Computed values

PET-OMat-S (machine-learned potential) predicts that trigonal In5CuNi4 (P3m1) (remark: without LO-TO splitting) has a highest Γ-point phonon frequency of 233 cm⁻¹. r2SCAN meta-GGA gives hexagonal Al3Ga2PdLi3 (P-62m) a lowest zone-centre optic mode frequency (negative when imaginary) of 72.45 cm⁻¹. HSE12s gives cubic AgSbAs (P2_13) (under an applied pressure of 1 GPa) a D(E) averaged from about 0.4 eV below to about 0.4 eV above E_F of 0.401 states/eV per atom. DFT (PBEsol) gives hexagonal La2N (P6_3mc) an E_form of -0.97 eV/atom. r2SCAN meta-GGA predicts that Hf4MoGa (P4/mcc) has a unit-cell edge length a of 6.718 Å, a lattice parameter c of 5.303 Å, a D_calc of 12.21 g cm⁻³ and a mean nearest-neighbour (NN) spacing of 2.784 Å. DFT (PBEsol) gives orthorhombic IrTiZr (Imma) (biaxially strained by +1% in the (001) plane) a D(E) averaged from about 0.2 eV below to about 0.2 eV above E_F of 0.798 states/eV per atom, an E_strain of 2.575 meV per atom and an average of the two in-plane principal stresses (tension taken as positive) of 2.521 GPa. DFT (PBEsol) gives Pb3BeSSe3 (Cm) a lowest zone-centre optic mode frequency (negative when imaginary) of 36.91 cm⁻¹. HSE06 hybrid DFT gives ZrGa2-type Al2Ti (under an applied pressure of 1.5 GPa) a D(E) averaged from about 0.2 eV below to about 0.2 eV above E_F of 0.291 states/eV per atom. DFT (PBEsol) gives Pb3HgS2Se2 (R3m) (remark: doubtful) an electron band mass of 0.21 m_e. PET-OMAD-S (machine-learned potential) predicts that orthorhombic Cu3Pt3Hf2 (Pmmm) (under an applied pressure of 1.5 GPa) has a volume of 14.8 Å3/atom. SevenNet-l3i5 (machine-learned potential) gives Hf2Ge (I4/mcm) (+0.8% biaxial strain in the (110) plane) an E_strain of 1.878 meV per atom and an average of the two in-plane principal stresses (tension taken as positive) of 1.899 GPa. PET-OMat-S (machine-learned potential) predicts that γ′-AlNi3 (Pm-3m) (uniaxial [111] strain of +0.8%) has an E_strain of 0.693 meV per atom and a uniaxial stress σ (positive in tension) of 2.442 GPa. DFT-LDA predicts that tetragonal Al3Mn2Ru (P4/mmm) has a D(E) averaged from about 0.2 eV below to about 0.2 eV above E_F of 0.833 states/eV per atom, a DOS spin polarization near E_F of -65.77 % and a max. atomic spin moment m_s of 1.930 μ_B. MACE-MPA-0 (machine-learned potential) gives ScBi2FeO6 (R-3) a volume of 13.7 Å3/atom. DFT (PBEsol) gives ilmenite-type ZnGeO3 (R-3) (+4.5% shear strain between [1-100] and [0001]) an electron band mass of 0.23 m_e. r2SCAN meta-GGA predicts that tetragonal Al3AuTi4 (P4/mmm) has a computed E_g of 0.00 eV.